First-principles data

formula & symmetry & case & observed & functional & result \\
\hline
GaAl2P3 & P3m1 & at 1 GPa & - & r²SCAN & lowest optical-branch frequency at the BZ center (negative for an imaginary mode) 86.48 cm⁻¹; average lattice thermal conductivity at 300 K 55.16 W/mK; κ$_{lat}$ ⊥ c at 300 K 63.02 W/mK; lattice thermal conductivity κ$_L$ along c at 300 K 39.45 W/mK; directionally averaged lattice thermal conductivity at 300 K without isotope scattering 56.52 W/mK \\
Cd2 Hg2 Mg1 S5 & R3m & - & - & PET-OMat-S (machine-learned potential) & lowest optical-branch frequency at the BZ center (negative for an imaginary mode) 21.02 cm⁻¹ \\
CrB-type niobium monoboride & - & shear strain of +4.5% between the [001] and [010] directions & - & r²SCAN & lowest optical-branch frequency at the BZ center (negative for an imaginary mode) 221.3 cm⁻¹ \\
wurtz-stannite MgCu$_2$SiS$_4$ & - & - & - & GGA-PBEsol & lowest optical-branch frequency at the BZ center (negative for an imaginary mode) 58.22 cm⁻¹; orientationally averaged electronic relative permittivity ε$_r$,∞ 6.897; n$_∞$ (orientational average) 2.626 \\
TlBiCl6 & P312 & - & - & vdW-DF & lowest optical-branch frequency at the BZ center (negative for an imaginary mode) 26.69 cm⁻¹ \\
TaPt & P4/mmm & - & - & PET-OMAD-S (machine-learned potential) & lowest optical-branch frequency at the BZ center (negative for an imaginary mode) 112.6 cm⁻¹ \\
Ge3 Si5 & R3m & under uniaxial strain of +1.6% in the [0001] direction & - & HSE & lowest optical-branch frequency at the BZ center (negative for an imaginary mode) 65.61 cm⁻¹ \\
Ni2 Ti1 & Fd$\bar{3}$m & under uniaxial strain of +1.6% in the [001] direction & - & HSE & lowest optical-branch frequency at the BZ center (negative for an imaginary mode) -77.71 cm⁻¹ \\
chalcopyrite AgAlS2 & I-42d & - & refractive index = 2.3 (chalcopyrite) & r²SCAN & lowest optical-branch frequency at the BZ center (negative for an imaginary mode) 37.20 cm⁻¹; orientationally averaged electronic relative permittivity ε$_r$,∞ 5.263; n$_∞$ (orientational average) 2.294; extraordinary minus ordinary refractive index -0.076 \\
Al1 As1 Ca1 & I4/mmm & - & - & PET-OMAD-S (machine-learned potential) & lowest optical-branch frequency at the BZ center (negative for an imaginary mode) 104.0 cm⁻¹ \\
1T-niobium diselenide & P$\bar{3}$m1 & shear strain of +1.8% between the [11$\bar{2}$0] and [0001] directions & - & BEEF-vdW & lowest optical-branch frequency at the BZ center (negative for an imaginary mode) 140.8 cm⁻¹ \\
Pb2MgI6 & P-31m & - & - & HSE06+D3 & lowest optical-branch frequency at the BZ center (negative for an imaginary mode) 14.58 cm⁻¹ \\